Computed values

Compound  Case  Theory  Remark  Total electron-impact ionization cross section at 70 eV [Å²]  Total electron-impact ionization cross section at 100 eV [Å²]  Total electron-impact ionization cross section at 200 eV [Å²]  Total electron-impact ionization cross section at 500 eV [Å²]  Total electron-impact ionization cross section at 1000 eV [Å²]
gaseous IrH(PF3)  name: hydrido(trifluorophosphine)iridium  binary-encounter-Bethe (BEB) theory on Hartree-Fock orbitals with an ωB97M-V threshold  not checked against measurements; Hartree-Fock's electronic state may differ from DFT's  11.9  12.0  10.2  6.38  3.98